{"compound": "Ni2InSn", "space_group": "Fm-3m", "system": "+2% biaxial strain in the (001) plane, other dimensions held", "method": "PET-OMat-S (machine-learned potential)", "total energy per atom referenced to zero strain [meV per atom]": 8.833, "average in-plane stress (tensile positive) [GPa]": 4.229}
{"compound": "NaLi2CuTiSe4", "space_group": "No. 111", "system": "-3% (001) biaxial strain", "method": "DFT (PBE)", "total energy per atom referenced to zero strain [meV per atom]": 7.509, "average in-plane stress (tensile positive) [GPa]": -1.589}
{"compound": "Fe2Pt3Ni3", "space_group": "Pmm2", "system": "+2.4% biaxial strain in the (001) plane", "method": "PET-OMat-S (machine-learned potential)", "total energy per atom referenced to zero strain [meV per atom]": 15.11, "average in-plane stress (tensile positive) [GPa]": 7.654}
{"compound": "Hg4Zn4S5Se3", "space_group": "Cm", "system": "+1% uniaxial strain along [100]", "method": "DFT (PBEsol)", "total energy per atom referenced to zero strain [meV per atom]": 0.462, "σ (uniaxial, tension positive) [GPa]": 0.653}
{"compound": "Sb2SSeTe", "system": "2D sheet, in-plane strain: +3%, biaxial", "method": "PBE+D3(BJ)", "total energy per atom referenced to zero strain [meV per atom]": 13.83, "average in-plane stress (tensile positive) [N/m]": 2.456}
{"compound": "NaLiCo2O4", "space_group": "No. 25", "system": "-2.4% uniaxial deformation along [001]", "method": "DFT (PBEsol)", "total energy per atom referenced to zero strain [meV per atom]": 1.075, "σ (uniaxial, tension positive) [GPa]": -0.997}
{"compound": "TiMoN2", "space_group": "No. 187", "system": "+1% (0001) biaxial strain", "method": "CHGNet 0.3.0 (machine-learned potential)", "total energy per atom referenced to zero strain [meV per atom]": 2.570, "average in-plane stress (tensile positive) [GPa]": 3.796}
{"compound": "CoPt3Ni2Cu6", "space_group": "Pmm2", "system": "+2.4% biaxial strain in the (100) plane", "method": "EAM (force field)", "total energy per atom referenced to zero strain [meV per atom]": 9.772, "average in-plane stress (tensile positive) [GPa]": 5.392}
{"compound": "Pb4SnTe5", "space_group": "No. 12", "system": "-0.5% (100) biaxial strain", "method": "GFN1-xTB (tight binding)", "total energy per atom referenced to zero strain [meV per atom]": 0.458, "average in-plane stress (tensile positive) [GPa]": -0.492}
{"compound": "beta-Zn2V2O7", "space_group": "C2/m", "system": "-1.2% uniaxial strain along [100]", "method": "r2SCAN meta-GGA", "total energy per atom referenced to zero strain [meV per atom]": 0.406, "σ (uniaxial, tension positive) [GPa]": -0.702}
{"compound": "Hf4ZrW3C8", "space_group": "No. 8", "system": "-1.2% (001) biaxial strain", "method": "SevenNet-0 (machine-learned potential)", "total energy per atom referenced to zero strain [meV per atom]": 3.325, "average in-plane stress (tensile positive) [GPa]": -3.828}
{"compound": "Nb2CN", "space_group": "No. 166", "system": "-0.75% (10-10) biaxial strain", "method": "PET-OMat-S (machine-learned potential)", "total energy per atom referenced to zero strain [meV per atom]": 2.117, "average in-plane stress (tensile positive) [GPa]": -4.018}
{"compound": "Ge9Si", "space_group": "No. 119", "system": "+2.4% (001) biaxial strain", "method": "GFN1-xTB (tight binding)", "total energy per atom referenced to zero strain [meV per atom]": 8.751, "average in-plane stress (tensile positive) [GPa]": 2.341}
{"compound": "Hf3ZrO8", "space_group": "No. 38", "system": "+0.75% (001) biaxial strain", "method": "DFT (PBE)", "total energy per atom referenced to zero strain [meV per atom]": 1.987, "average in-plane stress (tensile positive) [GPa]": 4.094}
{"compound": "Ga7P6As", "space_group": "R3m", "system": "+4.5% shear strain between [0001] and [1-100]", "method": "GFN1-xTB (tight binding)", "total energy per atom referenced to zero strain [meV per atom]": 4.963, "τ_shear [GPa]": 1.577}
{"compound": "SnGeSi2O8", "space_group": "No. 6", "system": "-2% (001) biaxial strain", "method": "MACE-MPA-0 (machine-learned potential)", "total energy per atom referenced to zero strain [meV per atom]": 9.283, "average in-plane stress (tensile positive) [GPa]": -7.896}
{"compound": "WMo3N2", "space_group": "Imm2", "system": "+1.6% biaxial strain in the (100) plane, other dimensions held", "method": "PET-OMat-S (machine-learned potential)", "total energy per atom referenced to zero strain [meV per atom]": 13.21, "average in-plane stress (tensile positive) [GPa]": 10.22}
{"compound": "Si3Ge3N8", "space_group": "No. 6", "system": "+0.5% (001) biaxial strain", "method": "CHGNet 0.3.0 (machine-learned potential)", "total energy per atom referenced to zero strain [meV per atom]": 0.451, "average in-plane stress (tensile positive) [GPa]": 1.239}
{"compound": "cubic double perovskite Ba2CaMoO6", "system": "+3% (001) biaxial strain", "method": "DFT (PBE)", "total energy per atom referenced to zero strain [meV per atom]": 17.77, "average in-plane stress (tensile positive) [GPa]": 6.127}
{"compound": "WTiCN", "space_group": "No. 164", "system": "-1.5% (0001) biaxial strain", "method": "r2SCAN meta-GGA", "remark": "doubtful: it includes the strain energy of another functional's geometry", "total energy per atom referenced to zero strain [meV per atom]": 17.61}
{"compound": "MgZnO2", "space_group": "No. 156", "system": "+1.5% (0001) biaxial strain", "method": "rigid-ion Morse (force field)", "total energy per atom referenced to zero strain [meV per atom]": 2.194, "average in-plane stress (tensile positive) [GPa]": 1.811}
{"compound": "HfTi7N8", "space_group": "No. 10", "system": "(100)-plane biaxial strain: -1.5%, cell clamped out of plane", "method": "GFN1-xTB (tight binding)", "total energy per atom referenced to zero strain [meV per atom]": 6.161, "average in-plane stress (tensile positive) [GPa]": -8.562}
{"compound": "WS2", "space_group": "No. 194", "system": "+4.5% uniaxial deformation along [1-100]", "method": "DFT-LDA", "total energy per atom referenced to zero strain [meV per atom]": 24.75, "σ (uniaxial, tension positive) [GPa]": 10.11}
{"compound": "HfZr2TiO8", "space_group": "No. 10", "system": "+2% (001) biaxial strain", "method": "r2SCAN meta-GGA", "total energy per atom referenced to zero strain [meV per atom]": 9.278, "average in-plane stress (tensile positive) [GPa]": 6.084}